DFT results

When Pb₃MoO₆ (R3̄, No. 148) is calculated with DFT (PBEsol), the formation energy from the elements is -1.49 eV atom⁻¹.
We ran DFT (LDA) on InGaBSb₃ (Cm, No. 8) (remark: doubtful: it includes the strain energy of another functional's geometry) and found that its formation energy from the elements is 0.16 eV atom⁻¹.
When Ge₃La₂S₆ (R3m, No. 160) is calculated with r2SCAN+rVV10, the formation energy from the elements is -1.09 eV atom⁻¹.
We ran DFT (r2SCAN) on TaWNb2P4 (Fmm2) and found that its formation energy from the elements is -0.93 eV atom⁻¹.
When BaCaAuAg (Amm2) is calculated with WC (remark: doubtful: it includes the strain energy of another functional's geometry), the formation energy from the elements is -0.48 eV atom⁻¹.
We ran hybrid DFT (HSE06) on La₄SnSe₃ (I4/mmm, No. 139) and found that its formation energy from the elements is -1.91 eV atom⁻¹.
When Al2GeS (I-42d) is calculated with PET-MAD-S 1.6 (machine-learned potential), the formation energy from the elements is -0.51 eV atom⁻¹.
When Ta2PtAg3 (R-3m) is calculated with AM05 (remark: doubtful: it includes the strain energy of another functional's geometry), the formation energy from the elements is 0.40 eV atom⁻¹.
We ran DFT (PBEsol) on IrPd3 (I4/mmm) and found that its formation energy from the elements is 0.13 eV atom⁻¹.
When LiSrN (P4₂/mmc, No. 131) is calculated with PET-OMat-S (machine-learned potential), the formation energy from the elements is -0.54 eV atom⁻¹.
When TiMoN (Imma, No. 74) is calculated with DFT (r2SCAN), the formation energy from the elements is -0.91 eV atom⁻¹.
When SrZnOTe (P6₃mc, No. 186) is calculated with DFT (LDA) (remark: doubtful: it includes the strain energy of another functional's geometry), the formation energy from the elements is -1.75 eV atom⁻¹.